Calculated properties

With r2SCAN+rVV10, we obtain for SiMe3(OH) adsorbed on bare Cu(111) (coverage 1.14 per nm², intact) a shortest bond from adsorbate O to surface Cu of 2.16 Å and a largest adsorption-induced change in Si-O bond length of 0.035 Å. With r2SCAN+rVV10, we obtain for the HCOOH/Cu2O(111) adsorption system with a bare substrate (non-dissociative adsorption, θ = 0.81 nm⁻²) (remark: partly dissociated, with a bond stretched by over 18%) a shortest bond from adsorbate O to surface Cu of 1.85 Å, a shortest bond from adsorbate H to surface O of 1.26 Å, a shortest H···acceptor distance in an O-H···O hydrogen bond from the adsorbate of 1.26 Å, a largest adsorption-induced change in O-H bond length of 0.186 Å, a largest adsorption-induced change in C-O bond length of -0.075 Å and a largest adsorption-induced change in C-H bond length of -0.001 Å.